Simulation summary

[HSE06 on r²SCAN geometries] amorphous InGaZnO4, H atom (of a hydroxyl; nearest O at 0.963 and 2.53 Å; its O has In at 2.12 Å (which has 6 O), In at 2.12 Å (6 O)) at an O vacancy holding two H (charge +2; as one H on metal and a hydroxyl; the missing O was bonded to 2 Ga and 1 Zn; nearest metals Ga at 1.8 Å, Ga at 1.9 Å, Zn at 2.5 Å, Zn at 3.9 Å and Ga at 3.9 Å) (remark: such values missed their lab check, which had only other elements; a learned potential made the glass): quadrupolar coupling C_Q(²H) = 0.313 MHz, EFG tensor asymmetry = 0.06